Computed values

When TiNbN2 (titanium niobium nitride) (C2/m) (uniaxial strain ε = -0.8% along [100]) is calculated with LDA, the longest Ti bond length in the first coordination shell is 2.132 Å and the ⟨ε⊥⟩ is 0.241 %.

When TiO2(B) ((100)-plane biaxial strain: +0.75%) is calculated with PBEsol, the longest Ti bond length in the first coordination shell is 2.132 Å and the out-of-plane strain ε⊥ for the (100) orientation is -0.762 %.

When TiTaNbN3 (titanium tantalum niobium nitride) (Imm2) (uniaxial strain ε = +1% along [010]) is calculated with r²SCAN, the longest Ti bond length in the first coordination shell is 2.200 Å and the ⟨ε⊥⟩ is -0.210 %.

We ran PBEsol on TiPtSi2 (titanium platinum silicide) (Pm) (uniaxial strain ε = +1% along [100]) and found that its longest Ti bond length in the first coordination shell is 3.055 Å and its ⟨ε⊥⟩ is -0.430 %.

We ran PBEsol on ordered Zr0.25Ti0.75Si (Pm) (uniaxial strain ε = -2.4% along [100]) and found that its longest Ti bond length in the first coordination shell is 2.811 Å and its ⟨ε⊥⟩ is 0.588 %.

When HfWTi2O8 (Pmm2) (+0.75% biaxial strain in the (001) plane) is calculated with PBEsol, the longest Ti bond length in the first coordination shell is 2.040 Å and the out-of-plane strain ε⊥ for the (001) orientation is -1.258 %.

We ran PBEsol on ZrTiN2 (P2/m) (+2.4% uniaxial strain along [001]) and found that its longest Ti bond length in the first coordination shell is 2.185 Å and its ⟨ε⊥⟩ is -0.646 %.

When TiNbMo2 intermetallic (Imm2) is calculated with r²SCAN, the longest Ti bond length in the first coordination shell is 3.188 Å.

When TiWSi4 (titanium tungsten silicide) (Amm2) (uniaxial strain ε = -1.2% along [001]) is calculated with r²SCAN, the longest Ti bond length in the first coordination shell is 2.682 Å and the ⟨ε⊥⟩ is 0.330 %.

We ran PBE on TiNbO4 (titanium niobium oxide) (Pca21) ((100)-plane biaxial strain: -3.6%) and found that its longest Ti bond length in the first coordination shell is 2.155 Å and its out-of-plane strain ε⊥ for the (100) orientation is 4.178 %.

We ran PBEsol on Ti2NbVN4 (titanium niobium vanadium nitride) (C2/m) ((001)-plane biaxial strain: +1.2%) and found that its longest Ti bond length in the first coordination shell is 2.158 Å and its out-of-plane strain ε⊥ for the (001) orientation is -0.760 %.

We ran PBEsol on ordered Sr0.5Ca0.5TiO3 (Cmcm) and found that its longest Ti bond length in the first coordination shell is 1.964 Å.

When TiTaRuCo5 (Pmm2) (-1% biaxial strain in the (100) plane) is calculated with r²SCAN, the longest Ti bond length in the first coordination shell is 2.592 Å and the out-of-plane strain ε⊥ for the (100) orientation is 1.022 %.

We ran PBE on ordered Hf0.25Ti0.75O2 (P2/m) ((001)-plane biaxial strain: +2.4%) and found that its longest Ti bond length in the first coordination shell is 2.020 Å and its out-of-plane strain ε⊥ for the (001) orientation is -2.823 %.

We ran PBEsol on La2ZrTiO7 (lanthanum zirconium titanium oxide) (Cmc21) (uniaxial strain ε = -2% along [100]) and found that its longest Ti bond length in the first coordination shell is 2.470 Å and its ⟨ε⊥⟩ is 0.787 %.

We ran PBE on TiNbTa2Si8 (titanium niobium tantalum silicide) (C222) ((010)-plane biaxial strain: -1.2%) and found that its longest Ti bond length in the first coordination shell is 3.237 Å and its out-of-plane strain ε⊥ for the (010) orientation is 0.700 %.